Zr2BC [Cmcm] by PET-OMat-S (machine-learned potential) -> Hill shear modulus 118.5 GPa, E_VRH 292.8 GPa, Poisson's ratio (Hill) 0.235, longitudinal acoustic velocity (polycrystalline average) 7.357 km/s, transverse wave speed c_T in a polycrystalline solid 4.330 km/s, Θ_D (elastic) 600.4 K
NaTaO2 [R3m] by GGA-PBEsol -> Hill shear modulus 102.4 GPa, E_VRH 253.7 GPa, second-order elastic constant C11 407.1 GPa, second-order elastic constant C12 107.6 GPa, second-order elastic constant C13 47.53 GPa
trigonal Ga₂Al₄N₃As₃ [P3m1] by PET-OMAD-S (machine-learned potential) -> Hill shear modulus 28.91 GPa, E_VRH 78.90 GPa, second-order elastic constant C11 125.2 GPa, second-order elastic constant C12 76.34 GPa, second-order elastic constant C13 71.42 GPa, second-order elastic constant C33 203.1 GPa
KBa2PtO6 [P4/mmm] by SevenNet-0 (machine-learned potential) -> Hill shear modulus 34.06 GPa, E_VRH 88.56 GPa, second-order elastic constant C11 143.7 GPa, second-order elastic constant C12 23.66 GPa, second-order elastic constant C13 47.42 GPa, second-order elastic constant C33 141.8 GPa
tetragonal SiGeO₄ [I-4] by r2SCAN meta-GGA -> Hill shear modulus 25.79 GPa, E_VRH 59.20 GPa, second-order elastic constant C11 70.73 GPa, second-order elastic constant C12 -17.79 GPa, second-order elastic constant C13 22.42 GPa
monoclinic TiRuO₄ [C2/m] by SevenNet-0 (machine-learned potential) -> Hill shear modulus 36.12 GPa, E_VRH 100.6 GPa, Poisson's ratio (Hill) 0.393, longitudinal acoustic velocity (polycrystalline average) 6.612 km/s, transverse wave speed c_T in a polycrystalline solid 2.777 km/s, Θ_D (elastic) 402.0 K
trigonal HfPt₂S₃Se₃ [P3m1] by PET-MAD-S 1.6+D3(BJ) (machine-learned potential) -> Hill shear modulus 31.13 GPa, E_VRH 76.04 GPa, second-order elastic constant C11 149.2 GPa, second-order elastic constant C12 38.05 GPa, second-order elastic constant C13 18.91 GPa, second-order elastic constant C33 41.65 GPa
Fe4CoPd2Ni [I4/mmm] by EAM (force field) -> Hill shear modulus 48.75 GPa, E_VRH 132.2 GPa, second-order elastic constant C11 244.2 GPa, second-order elastic constant C12 75.98 GPa, second-order elastic constant C13 137.4 GPa, second-order elastic constant C33 185.6 GPa
MgTlO6Br [P312], on the lattice of MgTlO6I by SevenNet-0 (machine-learned potential) -> Hill shear modulus 22.41 GPa, E_VRH 62.26 GPa, second-order elastic constant C11 163.0 GPa, second-order elastic constant C12 87.68 GPa, second-order elastic constant C13 57.45 GPa, second-order elastic constant C33 125.1 GPa
triclinic SrCdGe₂As₄ [P1] by PET-OMat-S (machine-learned potential) -> Hill shear modulus 15.36 GPa, E_VRH 40.67 GPa, Poisson's ratio (Hill) 0.324, longitudinal acoustic velocity (polycrystalline average) 3.422 km/s, transverse wave speed c_T in a polycrystalline solid 1.747 km/s, Θ_D (elastic) 195.2 K
monoclinic C₄HAs₅ [P2₁/c] by PET-OMAD-S+D3(BJ) (machine-learned potential) -> Hill shear modulus 32.47 GPa, E_VRH 75.56 GPa, Poisson's ratio (Hill) 0.163
hexagonal Y₃FeGa₅ [P-62m] by GGA-PBEsol -> Hill shear modulus 55.01 GPa, E_VRH 136.4 GPa, second-order elastic constant C11 139.1 GPa, second-order elastic constant C12 36.32 GPa, second-order elastic constant C13 74.38 GPa, second-order elastic constant C33 150.8 GPa
YScAu2Pb2 [P3m1] by PET-MAD-S 1.6 (machine-learned potential) -> Hill shear modulus 27.46 GPa, E_VRH 73.19 GPa, second-order elastic constant C11 125.4 GPa, second-order elastic constant C12 86.10 GPa, second-order elastic constant C13 42.00 GPa, second-order elastic constant C33 91.91 GPa
tetragonal V₂CrTi [P4/mmm] by PET-OMat-S (machine-learned potential) -> Hill shear modulus 18.63 GPa, E_VRH 53.75 GPa, second-order elastic constant C11 187.3 GPa, second-order elastic constant C12 157.4 GPa, second-order elastic constant C13 127.3 GPa, second-order elastic constant C33 207.1 GPa
orthorhombic La₄Pd₃Li [Pmm2] by PET-OMAD-S (machine-learned potential) -> Hill shear modulus 12.82 GPa, E_VRH 35.47 GPa, Poisson's ratio (Hill) 0.384, longitudinal acoustic velocity (polycrystalline average) 3.057 km/s, transverse wave speed c_T in a polycrystalline solid 1.327 km/s, Θ_D (elastic) 152.3 K
rhombohedral Mg₂Ir₃Ga [R-3m] by SevenNet-l3i5 (machine-learned potential) -> Hill shear modulus 47.69 GPa, E_VRH 131.3 GPa, second-order elastic constant C11 277.8 GPa, second-order elastic constant C12 171.4 GPa, second-order elastic constant C13 115.1 GPa, second-order elastic constant C33 255.6 GPa
cubic Rb₂CdZnF₆ [Fm-3m] by AM05 -> Hill shear modulus 28.82 GPa, E_VRH 75.42 GPa, second-order elastic constant C11 114.0 GPa, second-order elastic constant C12 41.46 GPa, second-order elastic constant C44 24.70 GPa
rhombohedral Y₂AsPO₆ [R3m] by MACE-MPA-0+D3(BJ) (machine-learned potential) -> Hill shear modulus 18.66 GPa, E_VRH 51.83 GPa, second-order elastic constant C11 132.9 GPa, second-order elastic constant C12 94.93 GPa, second-order elastic constant C13 56.58 GPa, second-order elastic constant C33 75.31 GPa
tetragonal Zn₂PbSe₄ [I-42m], on the lattice of Zn2SnSe4 by GGA-PBEsol (remark: doubtful: differences from other cells or methods may come from unequal k-meshes, smearings or other settings) -> Hill shear modulus 18.92 GPa, E_VRH 47.77 GPa, second-order elastic constant C11 47.01 GPa, second-order elastic constant C12 21.08 GPa, second-order elastic constant C13 28.71 GPa, second-order elastic constant C33 53.69 GPa
trigonal Ru₂BiO₆ [P-31m] by SevenNet-0 (machine-learned potential) -> Hill shear modulus 24.49 GPa, E_VRH 68.02 GPa, second-order elastic constant C11 164.1 GPa, second-order elastic constant C12 116.6 GPa, second-order elastic constant C13 81.09 GPa, second-order elastic constant C33 97.36 GPa
tetragonal NaBeAs [P4/nmm] by SevenNet-0 (machine-learned potential) -> Hill shear modulus 26.30 GPa, E_VRH 67.73 GPa, second-order elastic constant C11 99.30 GPa, second-order elastic constant C12 40.65 GPa, second-order elastic constant C13 32.86 GPa, second-order elastic constant C33 74.00 GPa
monoclinic Ni₃GeSe₄ [Pc] by MACE-MPA-0 (machine-learned potential) -> Hill shear modulus 14.07 GPa, E_VRH 39.61 GPa, highest Gamma-point phonon wavenumber of the calculated cell 247.9 cm⁻¹, relative energy vs. I-42m ordering 21.91 meV/atom, Poisson's ratio (Hill) 0.408, longitudinal acoustic velocity (polycrystalline average) 3.908 km/s
C4H20B4F2N2O6 [P-1], at 3 GPa by MACE-MPA-0+D3(BJ) (machine-learned potential) -> Hill shear modulus 6.95 GPa, E_VRH 18.68 GPa, Poisson's ratio (Hill) 0.344
orthorhombic Ga₆AlAsSb₆ [Imm2] by PET-OMAD-S (machine-learned potential) -> Hill shear modulus 27.93 GPa, E_VRH 70.66 GPa, Poisson's ratio (Hill) 0.265, Vickers hardness (empirical model) 4.217 GPa, longitudinal acoustic velocity (polycrystalline average) 4.036 km/s, transverse wave speed c_T in a polycrystalline solid 2.282 km/s